| compound | symmetry | system | method | remark | result |
|---|---|---|---|---|---|
| AlZr₃S | Cmcm | neutral aluminum-on-sulfur antisite, 30 atoms/cell | PBEsol | - | density of states N(E) averaged over approximately E_F ± 0.4 eV 0.704 states/eV per atom |
| Heusler InPd₂Sc (110) | Fm3̄m | 6.9-Å-thick slab | WC | doubtful: it includes the strain energy of another functional's geometry | specific surface energy 1.42 J/m^2 |
| Ga₂AuPdCa | - | slab cut parallel to the (100) plane, ca. 8 Å thick, in the ordered crystal's own setting, outermost Au sites occupied by Cd | HSE06 | - | calculated bandgap energy 0.00 eV |
| BiTeSeCl₄ | P1̄ | - | r²SCAN+D3(BJ) | doubtful | electron effective mass 3.62 mₑ |